DFT results

Task: estimate the r²SCAN result for amorphous Si–Mg–O–N (35.5 at.% Si, 6.8 at.% Mg, 17.9 at.% O and 39.9 at.% N) (remark: a learned potential made the glass).
Answer: static dielectric constant 7.89

Task: estimate the r²SCAN result for amorphous Si–Y–Mg–O–N (32.1 at.% Si, 5.6 at.% Y, 2.4 at.% Mg, 30 at.% O and 30 at.% N) (remark: a learned potential made the glass).
Answer: static dielectric constant 8.83

Task: estimate the r2SCAN with HSE06's shift result for amorphous GeAsSe (atomic ratio Ge:As:Se = 32:14:54) (remark: a learned potential made the glass; this method failed a lab check: Tauc gap, between like materials).
Answer: calculated Tauc gap 1.41 eV

Q: What does r2SCAN with HSE06's shift give for amorphous In2Ge5Te3 (remark: a learned potential made the glass)?
A: The refractive index at 1550 nm is 4.956.

Task: estimate the r2SCAN with HSE06's shift result for amorphous InSbTe (atomic ratio In:Sb:Te = 19:49:32) (remark: a learned potential made the glass; this method failed a lab check: Tauc gap, between like materials).
Answer: calculated Tauc gap 0.197 eV

Q: What does r2SCAN+rVV10 give for amorphous Ti52La28Al20 oxide (remark: a learned potential made the glass)?
A: The density is 4.657 g/cm³, the Young's modulus is 106 GPa, the mean coordination of the cations is 5.95, the mean bond length is 2.136 Å and the formation energy is -3.47 eV/atom.

Task: estimate the r2SCAN+rVV10 result for amorphous Al24.9Zr10Nb2.2O62.9 (remark: a learned potential made the glass).
Answer: density 4.094 g/cm³, Young's modulus 149 GPa, mean coordination of the cations 5.22, mean bond length 1.933 Å and formation energy -3.32 eV/atom

Task: estimate the r²SCAN result for amorphous Hf58Ti36Si6 oxide (remark: a learned potential made the glass).
Answer: static dielectric constant 21.1

Q: What does r2SCAN+rVV10 give for amorphous Si87C13 at 2.498 g/cm³ (remark: a learned potential made the glass)?
A: The Young's modulus is 139 GPa, the mean bond length is 2.243 Å, the formation energy is 0.256 eV/atom and the pressure is 0.067 GPa.

Q: What does HSE06 give for amorphous AsSbTeSe (atomic ratio As:Sb:Te:Se = 13:18:56.6:12.4) (remark: a learned potential made the glass)?
A: The calculated gap without tail states is 1.24 eV.

Q: What does r2SCAN+rVV10 give for amorphous Si–Zr–O–N (28.3 at.% Si, 8 at.% Zr, 45.9 at.% O and 17.8 at.% N) (remark: a learned potential made the glass)?
A: The density is 3.207 g/cm³, the Young's modulus is 119 GPa, the mean coordination of the cations is 4.39, the mean bond length is 1.796 Å and the formation energy is -2.50 eV/atom.

Q: What does r²SCAN give for amorphous Si–La–Y–O–N (23 at.% Si, 11.1 at.% La, 5.6 at.% Y, 38.6 at.% O and 21.7 at.% N) (remark: a learned potential made the glass)?
A: The formation energy is -2.565 eV/atom.

Q: What does r2SCAN+rVV10 give for amorphous Si18.7Al9.9Ba9.5O61.8 (remark: a learned potential made the glass)?
A: The density is 3.451 g/cm³, the Young's modulus is 65.5 GPa, the mean coordination of the cations is 4.90, the mean bond length is 2.114 Å and the formation energy is -3.16 eV/atom.

Q: What does r²SCAN give for amorphous GeSbSe (atomic ratio Ge:Sb:Se = 13:39:48) (remark: a learned potential made the glass)?
A: The static dielectric constant is 22.7.

Task: estimate the r²SCAN result for amorphous In25.2Sn5.8Al5Ga2.7O61.2 (remark: a learned potential made the glass).
Answer: static dielectric constant 15.2

Task: estimate the r2SCAN with HSE06's shift result for amorphous In62Si26Zn12 oxide (remark: a learned potential made the glass).
Answer: refractive index at 633 nm 1.917